the reaction CH2C(O)O* + O* → CHC(O)O* + OH* on Ru(10-11); rev-vdW-DF2; C-H distance in the transition state (breaking bond): 1.45 Å; H-O distance in the transition state (forming bond): 1.28 Å; magnitude of the transition state's imaginary frequency (rigid slab): 1495 cm-1; net Bader charge on the adsorbate in the transition state: -1.56 e; zero-point correction to the forward barrier: -0.15 eV
surface reaction CCHCHCHO* + O* ⟶ CCHCCHO* + OH* on the Mo(321) slab; rev-vdW-DF2; C-H distance in the transition state (breaking bond): 1.59 Å; H-O distance in the transition state (forming bond): 1.16 Å; magnitude of the transition state's imaginary frequency (rigid slab): 1123 cm-1; net Bader charge on the adsorbate in the transition state: -2.92 e; zero-point correction to the forward barrier: -0.16 eV
the reaction Rh(Cp)* + O* → Rh(cyclo[CCHCHCHCH])* + OH* on Rh(111); rev-vdW-DF2; C-H distance in the transition state (breaking bond): 1.40 Å; H-O distance in the transition state (forming bond): 1.23 Å; magnitude of the transition state's imaginary frequency (rigid slab): 1432 cm-1; net Bader charge on the adsorbate in the transition state: -0.46 e; zero-point correction to the forward barrier: -0.19 eV